First-principles data

Formula, System, Functional, Remark, Result
isolated slab with 3 metal-atom layers built from bulk antipolar Pbca ZrO2 in the (011) orientation, "bare slab, Miller indices for a 10.1 × 5.3 × 5.1 Å cell", one-shot HSE06 on r2SCAN+rVV10 orbitals and geometries, "not checked against measurements; the film left that phase as it relaxed, and what it became depends on the search", slab energy in excess of the bulk crystal divided by the total area of both surfaces 1.299 J/m²; energy with respect to the bulk monoclinic (P21/c) phase 1050.4 meV per cation
isolated slab with 8 metal-atom layers built from bulk ferroelectric Pca21 HfO2 in the (011) orientation, "polar c axis, bare surfaces, positive and negative faces defined by the polarization before relaxation", r2SCAN on r2SCAN+rVV10 geometries, "not checked against measurements; the film left that phase as it relaxed, and what it became depends on the search", "slab energy in excess of the bulk crystal divided by the total area of both surfaces 1.501 J/m²; energy with respect to the bulk monoclinic (P21/c) phase 496.6 meV per cation; difference in vacuum energy level, positively poled face minus negatively poled face 0.00 eV"
a free-standing (001) film of 6 cation layers cut from polar orthorhombic (Pca21) Hf0.5Zr0.5O2, "polar axis c, Hf and Zr in alternate planes, bare, faces named by its polarization as cut", PBEsol on r2SCAN+rVV10 geometries, "not checked against measurements; the film left that phase as it relaxed, and what it became depends on the search", "slab energy in excess of the bulk crystal divided by the total area of both surfaces 1.553 J/m²; energy with respect to the bulk monoclinic (P21/c) phase 483.0 meV per cation; difference in vacuum energy level, positively poled face minus negatively poled face -0.05 eV"